Calculated properties

PBEsol gives orthorhombic WP (under uniaxial strain of -1% in the [100] direction) a density of states within about 0.2 eV of the Fermi energy of 0.400 states/eV per atom, a total energy per atom referenced to zero strain of 1.207 meV atom⁻¹ and an applied uniaxial stress (σ > 0 for tension) of -2.835 GPa.
SevenNet-l3i5 (machine-learned potential) predicts that ScCu5S (space group P4/mmm) (remark: without LO-TO splitting) has a highest-frequency Γ mode without LO–TO splitting of 270 1/cm.
r2SCAN gives Mg3HgS4 (space group Cmmm) a ΔE_f of -1.24 eV atom⁻¹.
BLYP gives Na2In3Br4Cl (space group C2/m) an average volume per atom of 34.8 Å³ per atom.
PBEsol gives LiScPtSn (space group F-43m) a theoretical minimum vertical band gap of 1.428 eV.
PBEsol predicts that SrCu2Al9 (space group P6/mmm) has an average volume per atom of 18.1 Å³ per atom.
r2SCAN predicts that LiCo2Si (space group Fm-3m) (on the lattice of LiRh2Si) has a mean NN distance of 2.487 Å and a Co-site bond length averaged over the 8 nearest neighbours of 2.487 Å.
r2SCAN+rVV10 gives Pt3Se4Te2 (space group P3m1) (at 0.5 GPa) a density of states within about 0.2 eV of the Fermi energy of 0.293 states/eV per atom.